crystal  space group  case  theory  result
VZrTi₂Ge₂  P4̄m2  -1.5% biaxial strain in the (001) plane  r²SCAN+rVV10  density of states within about 0.2 eV of the Fermi level 0.820 states/eV per atom
InZnAuTi  F4̄3m  -  HSE06  density of states within about 0.2 eV of the Fermi level 0.520 states/eV per atom; mean Fermi velocity 4.038 10⁵ m/s